Task: estimate the r²SCAN result for Mn substituting for Al in rhombohedral lanthanum aluminate [R-3c] (most stable geometry for each charge state) (remark: rough, as the host's stress is far from linear; the supercell may bias an open shell's anisotropy; not checked against measurements).
Answer: change in formation energy per unit tensile biaxial strain in the (001) plane for charge state -1 with the Fermi level at the valence band maximum -275 meV/% and ∂E_form/∂ε for [100] uniaxial loading with free lateral relaxation, tensile strain positive, charge -1, Fermi energy at the VBM -62 meV/%

Q: What does optB88-vdW//rev-vdW-DF2 give for the reaction Ni(tmeda)Cl2* → Ni(CH3N(CH2)CH2CH2N(CH3)CH3)Cl2* + H* on Al-terminated NiAl(100) (tmeda: tetramethylethylenediamine) (remark: this method puts whole depositions too far uphill)?
A: The reaction energy at infinite separation of the adsorbed species is -0.90 eV.

Task: estimate the r2SCAN+rVV10 result for h-BN-like Al₀.₇₅Sc₀.₂₅N with 6.25% Zr and 2.08% compensating vacancies on the cation sublattice, constrained to be planar (epitaxially strained to the (0001) plane of the wurtzite phase at +3% biaxial strain, single Al₃₂Sc₁₂Zr₃N₄₈ SQS) (remark: not checked against measurements).
Answer: a-axis lattice parameter 3.374 Å and cell parameter c 4.368 Å

Task: estimate the PBE0-D3(BJ)//ωB97X-D3(BJ) result for the gas-phase dissociative electron attachment e⁻ + SbH2(NEt2) → SbH2 + NEt2⁻ (remark: not checked against measurements).
Answer: thermodynamic threshold energy at 0 K 1.30 eV

Q: What does r²SCAN give for a periodically ordered alloy containing 1 Sc_Ti per 8 Ti lattice sites in titanium nitride (TiN) [Fm-3m] (neutral Ti7ScN8 cell of symmetry Fm-3m, in tension along [100], other stresses relaxed)?
A: The E_strain at tensile strain ε = 1% is 1.7 meV atom⁻¹, the E_strain at tensile strain ε = 2.5% is 9.5 meV atom⁻¹, the E_strain at tensile strain ε = 5% is 33.8 meV atom⁻¹, the E_strain at tensile strain ε = 7.5% is 68.7 meV atom⁻¹, the E_strain at tensile strain ε = 10% is 111.0 meV atom⁻¹ and the E_strain at tensile strain ε = 12.5% is 157.4 meV atom⁻¹.

Q: What does r2SCAN on HSE06 geometries give for B on N's site in BN [F-43m] (charge -1, spin 1/2, about C3v symmetry, nucleus: N with 4 B at 1.56 Å, 5.18 Å from the atom with the most spin, mean of 3 alike) (remark: in a test radical the isotropic part was over 25% off the all-electron value)?
A: The ¹⁴N isotropic hyperfine coupling constant is 1.33 MHz and the ¹⁴N dipolar HFCC A_dip (A∥ = A_iso + 2A_dip) is 0.32 MHz.

Task: estimate the r2SCAN with HSE06 band edges + a polaron self-interaction correction result for Sr on Zr's site in HfZrO4 [Cmmm] (in the growth that favours it most, with chemical potentials relative to the elements of -5.72 eV for Sr and -9.04 eV for Zr) (remark: the host itself is unstable; the chemical potentials are unsure; not checked against measurements).
Answer: defect formation energy of the -1 charge state for EF at the valence band edge 5.52 eV

Task: estimate the HSE result for B substituting for Ga paired with Fe substituting for Ga in gallium nitride (GaN) (charge 0, spin 5/2, about C1 symmetry, nucleus: Ga with 4 N at 1.95 to 1.96 Å, 3.21 Å from the atom with the most spin).
Answer: ⁶⁹Ga quadrupolar coupling constant CQ 3.56 MHz, quadrupole asymmetry parameter 0.50, atomic spin population (Voronoi partitioning) 0.008 electrons, spin-up minus spin-down s occupation in the atom's PAW sphere 0.002 electrons, atomic p spin population ρp (PAW sphere) 0.004 electrons and integrated d spin density inside the atomic PAW sphere 0.003 electrons

Task: estimate the r²SCAN result for Tc substituting for Zr in baddeleyite (zirconia) (N↑ − N↓ equivalent to 2 μB at q = -3 and 1 μB at q = -4, higher-lying local minimum at q = -3) (remark: one charge is never the lowest (negative U)).
Answer: generalised configuration coordinate offset ΔQ between the -3 and -4 charge states 7.89 amu^½ Å and peak atomic displacement for the -3/-4 charge-state pair 0.91 Å

Q: What does r2SCAN+rVV10 give for the reaction InMe3 → InMe2* + Me* (dissociative adsorption) on bare RuO₂(110) facet (surface supercell of 1.18 nm²) (remark: not checked against measurements; r2SCAN+rVV10's magnetism here may be an artefact)?
A: The reaction energy from separated reactants to product is -2.60 eV and the E(product, best site found) − E(separated reactants) is -3.19 eV.

Q: What does r²SCAN give for the 12 In atoms in amorphous In-Ga-Zn oxide (In:Ga:Zn = 1:1:4) (defect-free, quenched sample 5) (remark: not checked against measurements; a learned potential made the glass)?
A: The σ of the initial-state In 1s CLS over atoms is 0.28 eV, the minimum initial-state In 1s binding energy shift relative to the mean is -0.65 eV and the max. initial-state In 1s BE shift (vs. the mean of these In atoms) is 0.53 eV.

Q: What does harmonic transition-state theory on r2SCAN+rVV10//rev-vdW-DF2 give for the reaction Co(CH2CHCH2)(CO)2* → Co(CO)2* + CH2CHCH2* on Al/Co-terminated CoAl(110) (remark: the same calculation in rev-vdW-DF2 missed its lab check on barriers; a ligand is bound by another atom than usual; the energy of spin polarization is rev-vdW-DF2's; no saddle was found on the path; the slab's lower magnetic state isn't used)?
A: The 300 °C reverse rate constant per site at unit coverages, log10(k/s⁻¹) is 5.1.

Task: estimate the harmonic transition-state theory on optB88-vdW//rev-vdW-DF2 result for SiClN(C(CH₃)(NCH(CH₃)₂))(CH(CH₃)₂)* → SiN(C(CH₃)(NCH(CH₃)₂))(CH(CH₃)₂)* + Cl* on the Co/Si-terminated CoSi₂(110) surface (remark: the same calculation in rev-vdW-DF2 missed its lab check on barriers; an earlier saddle may be higher; no saddle was found on the path).
Answer: lg(k_fwd/s⁻¹) at 200 °C 7.5, lg(k_fwd/s⁻¹) at 300 °C 8.7, lg(k_fwd/s⁻¹) at 400 °C 9.5 and 300 °C reverse rate constant per site at unit coverages, log10(k/s⁻¹) 4.6

Q: What does RPBE at r2SCAN's lattice give for B substituting for C paired with P substituting for Si in zinc blende silicon carbide (3C polytype, charge 0, C3v symmetry)?
A: The mean separation of the defect's phosphorus atom from 3 neighbouring carbon atoms is 1.841 Å and the B–P bond length at the defect is 1.847 Å.

Task: estimate the PBEsol ΔSCF on HSE06 geometries result for an Al atom (bonded to 4 O at 1.70 to 1.83 Å; 2.5 Å from the defect's centre; 4.5 Å into the amorphous Al2O3 from the interface at the Ga face (0001) of Al0.25Ga0.75N) at interstitial H (charge -1; 3.4 Å into the amorphous Al2O3 from the interface at the Ga face (0001) of Al0.25Ga0.75N) in a stack of Al₂O₃-covered Al₀.₂₅Ga₀.₇₅N(0001) (remark: atoms' shifts narrowly missed their lab check; one small model of the interface; the glass has partly ordered; the frozen core made Al's shifts 12% off in test molecules; includes this model's interface dipole).
Answer: Al 2p XPS chemical shift relative to the average binding energy inside defect-free Al₀.₂₅Ga₀.₇₅N 0.42 eV, Al 2p core-level shift in the initial-state approximation, relative to the average for atoms inside the Al₀.₂₅Ga₀.₇₅N in the absence of the defect -0.30 eV and screening contribution to the Al 2p core-level shift, referenced to the average inside the Al₀.₂₅Ga₀.₇₅N without the defect 0.72 eV

Q: What does r2SCAN+rVV10 give for the reaction Ga(CH3)3(g) → Ga(CH3)2* + CH3* (dissociative adsorption; Ga(CH3)2 goes to the N atom and CH3 to the In atom) at two bonded surface atoms (bare In and bare N) on GaN(10-10) surface without adsorbates (surface supercell of 1.32 nm²) (remark: this method missed its lab check on barriers; no saddle was found; the barrier from the intact adsorbed state is unknown)?
A: The activation barrier from the start of the path is 0.00 eV.

Task: estimate the r²SCAN result for an O atom (bonded to 4 Zn; 3.75 Å from the defect) at an O vacancy (charge +2; the missing O was bonded to 1 Ga and 3 Zn; nearest metals Ga at 2.1 Å, Zn at 2.2 Å, Zn at 2.3 Å, Zn at 2.4 Å and Zn at 3.7 Å) in amorphous Ga-Zn-O with Ga:Zn = 1:1 (remark: such values missed their lab check; a learned potential made the glass; the sign means little, as η is near 1).
Answer: NQCC C_Q for ¹⁷O 2.33 MHz and η (EFG) 0.90

Task: estimate the HSE06 on r2SCAN geometries result for a Ga atom (bonded to 4 O; to 5 O without the defect; 2.05 Å from the defect) at an O vacancy (charge +2; the missing O was bonded to 3 Ga; nearest metals Ga at 1.8 Å, Ga at 2.0 Å, Ga at 2.3 Å, Ga at 2.5 Å and Ga at 3.2 Å) in amorphous In-Ga-O with In:Ga = 1:5 (remark: such values missed their lab check; a learned potential made the glass; includes a lasting rearrangement of the glass; the sign means little, as η is near 1).
Answer: NQCC C_Q for Ga-71 -22.9 MHz

Task: estimate the r2SCAN+rVV10 result for the reaction Sr-O + NH3 → Sr-NH2 + H-O of one molecule with one Sr-O bond in amorphous SrTiO3 (at one 2.61 Å bond picked for a low product, with the attacked Sr bonded to 8 O, and the leaving O to 1 Ti and 3 Sr at angles of 87°, 104° and 159° to the bond) (remark: this method missed its lab check on reaction energies; a learned potential made the glass; other bonds change too; the search is unsure in glasses with a metal; the attacked bond doesn't fully break).
Answer: G(products) − G(reactants) at 25 °C with each gas at 1 bar 0.67 eV, G(products) − G(reactants) at 400 °C with each gas at 1 bar 1.30 eV and G(products) − G(reactants) at 900 °C with each gas at 1 bar 2.08 eV

Task: estimate the ωB97X-D3(BJ) result for the gas-phase oxygen transfer Rh(EtCp) + N2O → RhO(EtCp) + N2 (remark: spin-contaminated).
Answer: ΔS‡ (298 K, 1 bar, singlet path, relative to separated reactants) -170.5 J/(mol K) and zero-point contribution to the transition-state enthalpy relative to the separated reactants, singlet path 0.2 kJ/mol

Q: What does harmonic transition-state theory on optB88-vdW//rev-vdW-DF2 give for Al(CH₃)₂Cl(ads) → Al(CH₃)Cl(ads) + CH₃(ads) on Al₃Ta(110) (Al termination, Cl precoverage 8.6 nm⁻²) (A = 1.4 nm²) (remark: the same calculation in rev-vdW-DF2 missed its lab check on clean surfaces' barriers; the surface itself rearranges; an adsorbed state may be short-lived; the layer has a lower arrangement that the search missed; may include a further rebuilding of the surface; no saddle, and the path may rise further; may be too fast, as any rise to the separated fragments isn't counted; the reactant is unbound in this method, so this means little)?
A: The lg(k_fwd/s⁻¹) at 200 °C is 11.7, the lg(k_fwd/s⁻¹) at 300 °C is 11.9 and the lg(k_fwd/s⁻¹) at 400 °C is 12.0.

Task: estimate the r2SCAN ΔSCF result for an O atom (neighbours In at 2.08 Å (which has 4 O), In at 2.23 Å (5 O), In at 2.24 Å (6 O); 3.19 Å from the defect) at interstitial H (charge -1; as H on metal; nearest metals In at 1.8 Å, In at 2.0 Å, In at 2.1 Å, Ga at 3.2 Å and In at 3.5 Å) in amorphous In-Ga-O with In:Ga = 2:1 (remark: not checked against measurements; a learned potential made the glass; usually not the lowest form at this charge; without the cell's charged background, about 0.2 eV higher per unit of positive charge).
Answer: O 1s core-level binding energy shift relative to the O average in the defect-free film -0.09 eV

Q: What does GGA-PBEsol give for the band of the bend of OH bonded to Ru and Si (mixed with the rock of CH3 bonded to C; one mode per cell) at the reacting site after the step O-H* + Ru(EtCp)(dmpd) → O-Ru(dmpd)* + EtCpH (dmpd = 2,4-dimethylpentadienyl) on hydroxylated (101) face of α-cristobalite SiO₂ with 4.9 OH nm⁻² present as single silanols (simulation cell of 1.6 nm²) (remark: not checked against measurements; the product may have lower forms; rough, from few k-points)?
A: The IR intensity per cell summed over both in-plane directions is 120 km/mol.

Task: estimate the ωB97M-V//ωB97X-D3(BJ) result for gaseous SeMe(OtBu) (name: (tert-butoxo)(methyl)selenium) (remark: not checked against measurements; spin-contaminated).
Answer: anion vertical electron detachment energy (VEDE) 2.06 eV